DFT results

1. [Ag(NH3)(H2O)]⁺ cation in water, linear singlet complex: B3LYP-D4/C-PCM with 12 explicit outer waters mean bond length from Ag to ammonia 2.129 Å, mean bond length from Ag to water 2.159 Å, number of hydrogen bonds donated to the outer waters 4, number of hydrogen bonds accepted from the outer waters 1